Relaxed structures from a DFT study of the aqueous cleavage of the Nb-O bond of NbO(OH)2-ONbO(OH)2 (a cluster model of Nb2O5) by H2O2 (keeping its O-O bond); 3 further explicit waters

They can include metastable forms and fragments. Learned potentials proposed many of the starting structures.

An intermediate (12 H, 2 Nb and 12 O atoms, singlet), relaxed in B3LYP-D4 in a continuum of water:
26
pbc="F F F"
O 1.44 2.356 -2.543
Nb 1.528 0.965 -1.5
O 3.456 0.669 -1.592
O 0.903 -0.464 -2.644
O -0.313 0.992 -0.597
Nb -1.648 -0.128 -0.048
O -3.399 -1.625 0.551
O -3.186 1.026 -0.107
O -1.503 -1.351 -1.566
O -1.276 -0.234 1.895
O -0.7 -1.391 1.173
O 1.853 -0.81 0.208
O 1.92 2.127 0.356
O 0.834 1.362 2.609
H 3.893 0.025 -1.014
H 0.1 -0.97 -2.379
H -4.041 0.927 0.339
H -1.683 -2.302 -1.506
H -3.131 -2.554 0.643
H -4.17 -1.632 -0.038
H 1.017 -1.081 0.656
H 2.22 -1.627 -0.163
H 2.853 2.324 0.534
H 1.513 1.817 1.229
H 1.446 0.809 3.118
H 0.073 0.77 2.389

An intermediate (12 H, 2 Nb and 12 O atoms, singlet), relaxed in B3LYP-D4 in a continuum of water:
26
pbc="F F F"
O 0.771 2.758 -1.452
Nb -0.655 1.518 -0.91
O -1.798 -0.114 -1.242
O 0.873 -0.02 -2.018
O 0.133 0.808 0.694
Nb 0.912 -0.669 1.648
O 0.83 -2.348 2.621
O -0.758 -1.759 0.53
O -0.965 -0.26 2.935
O 2.693 -0.028 2.144
O 1.689 0.387 3.118
O -1.238 1.809 -3.106
O 1.913 -1.356 0.055
O -1.831 2.653 -0.307
H -1.2 -1.228 -0.199
H 1.303 -0.582 -1.313
H -0.511 -2.615 0.149
H 1.51 2.421 -1.982
H 0.443 -0.644 -2.621
H -1.261 0.665 2.911
H -1.574 1.025 -3.569
H -0.578 2.215 -3.692
H 2.875 -1.236 0.054
H -0.882 -0.489 3.876
H 0.057 -2.913 2.763
H -2.749 0 -1.091

An intermediate (12 H, 2 Nb and 12 O atoms, singlet), relaxed in B3LYP-D4 in a continuum of water:
26
pbc="F F F"
O 0.266 2.954 -1.607
Nb -0.73 1.539 -1.488
O -1.983 -0.498 -1.314
O 0.677 0.078 -2.366
O 0.201 0.731 0.219
Nb 0.612 -1.164 1.175
O 1.694 -1.347 -0.53
O -0.905 -1.893 0.671
O 2.395 0.316 1.868
O 1.744 -2.699 1.739
O 1.014 -2.123 2.863
O -1.506 1.528 -3.278
O -0.351 0.123 2.77
O -2.205 2.291 -0.466
H -2.943 -0.412 -1.216
H 0.366 -0.438 -3.126
H 2.285 -2.104 -0.643
H 3.235 0.176 1.402
H 1.131 -0.565 -1.707
H 2.612 0.298 2.813
H -0.727 -0.329 3.543
H -2.031 0.772 -3.582
H -1.033 0.733 2.443
H 0.809 1.39 0.592
H -2.952 1.73 -0.203
H -1.677 -1.087 -0.572

An intermediate (12 H, 2 Nb and 12 O atoms, singlet), relaxed in B3LYP-D4 in a continuum of water:
26
pbc="F F F"
O 0.096 1.861 -1.674
Nb -0.825 -0.177 -1.739
O 3.025 -0.994 0.927
O 1.131 2.511 0.648
O 0.802 -0.47 -0.521
Nb 1.245 -1.357 1.6
O 1.596 -1.856 3.225
O -1.761 0.546 0.337
O -2.429 0.802 -2.299
O -0.635 -2.457 1.196
O 0.623 -3.106 0.818
O -0.162 -0.607 -3.275
O 0.249 0.32 2.058
O -1.626 -1.878 -1.113
H 3.799 -1.166 1.487
H 0.744 3.31 1.038
H -2.134 1.441 0.332
H 0.487 2.154 -0.789
H 0.837 1.767 1.228
H -2.585 0.935 -3.247
H -1.077 -2.243 0.296
H -1.085 0.527 1.068
H 0.068 0.469 2.999
H -0.475 2.582 -1.984
H -1.563 -2.659 -1.687
H 1.655 -0.255 -0.929

An intermediate (12 H, 2 Nb and 12 O atoms, singlet), relaxed in B3LYP-D4 in a continuum of water:
26
pbc="F F F"
O -1.012 -2.421 -2.334
Nb -0.024 -1.835 -1.028
O 0.8 -0.192 -1.878
O 1.942 -2.671 -1.862
O -1.273 -0.854 0.057
Nb -1.653 0.74 1.049
O -2.725 0.205 2.309
O -2.901 1.574 -0.207
O 0.164 0.769 1.942
O 1.126 2.38 0.099
O -0.049 1.863 -0.554
O 1.58 -1.12 0.653
O -1.542 2.886 1.853
O 0.13 -3.476 0.041
H 0.657 -0.094 -2.832
H 2.275 -2.282 -2.688
H -2.581 2.147 -0.921
H 1.996 -3.635 -1.967
H 1.069 1.888 0.962
H 0.221 0.838 2.907
H -0.661 3.297 1.821
H 2.372 -0.699 0.285
H -2.148 3.52 1.434
H 1.147 -0.425 1.216
H 0.773 -3.504 0.766
H 0.317 1.102 -1.124

The products' complex (12 H, 2 Nb and 12 O atoms, singlet), relaxed in B3LYP-D4 in a continuum of water:
26
pbc="F F F"
O -1.775 2.254 -2.248
Nb -1.792 1.028 -1.033
O -1.563 -0.571 0.732
O -2.52 -0.498 -1.964
O -0.566 2.213 0.405
Nb 2.312 -0.261 1.449
O 2.562 -1.846 0.304
O 3.68 -0.21 2.515
O 0.578 -2.348 -1.445
O 1.913 1.655 0.957
O 2.457 0.911 -0.198
O 0.178 0.233 -1.469
O 0.619 -0.619 2.349
O -3.291 1.57 0.069
H -2.351 -0.672 1.287
H -2.666 -0.479 -2.923
H -0.79 -0.573 1.354
H -1.013 2.384 1.249
H 0.92 -2.688 -2.285
H 1.362 -2.298 -0.839
H 0.276 -0.772 -1.508
H 1.038 0.574 -1.099
H 0.544 -0.893 3.277
H 0.397 1.997 0.629
H -3.748 2.408 -0.106
H 3.239 -2.499 0.544

The products' complex (12 H, 2 Nb and 12 O atoms, singlet), relaxed in B3LYP-D4 in a continuum of water:
26
pbc="F F F"
O -2.638 2.024 -2.322
Nb -2.585 0.823 -1.078
O -2.122 -0.542 0.755
O -3.49 -0.691 -1.861
O -0.999 1.963 -0.038
Nb 1.785 -0.977 0.938
O 2.787 -2.427 0.094
O 0.212 -1.741 1.116
O 4.051 0.1 0.756
O 1.315 0.946 0.498
O 1.582 0.165 -0.731
O -0.772 -0.228 -1.783
O 2.29 -0.712 2.805
O -3.954 1.528 0.089
H -2.369 -0.214 1.633
H -3.723 -0.724 -2.802
H -1.243 -1.006 0.873
H -0.117 1.549 0.246
H 4.296 0.327 -0.155
H 4.791 -0.431 1.089
H -0.87 -1.187 -1.892
H 0.151 -0.07 -1.397
H 3.007 -0.108 3.055
H -0.784 2.82 -0.44
H -4.231 1.075 0.901
H 3.633 -2.26 -0.348

The reactants' complex (12 H, 2 Nb and 12 O atoms, singlet), relaxed in B3LYP-D4 in a continuum of water:
26
pbc="F F F"
O 2.3 -1.116 2.552
Nb 0.904 -0.677 1.614
O 1.489 1.535 1.942
O 0.12 -2.422 1.128
O 1.312 -0.261 -0.189
Nb 0.498 -0.144 -1.989
O 1.915 -0.075 -2.991
O -0.776 -0.667 -3.401
O 0.002 1.761 -1.798
O -1.734 1.894 0.998
O -0.597 2.697 0.616
O 0.373 -2.347 -1.536
O -1.622 -0.291 -0.745
O -0.663 0.02 2.596
H 2.347 1.781 1.559
H 0.364 -3.234 1.599
H -1.673 -0.912 -3.129
H 0.466 2.423 -2.334
H 0.814 2.107 1.494
H -1.357 1.279 1.692
H -1.771 0.482 -0.154
H -0.302 -2.854 -2.015
H -1.683 -1.07 -0.17
H 0.252 -2.54 -0.563
H -0.587 0.263 3.533
H -0.389 2.367 -0.311
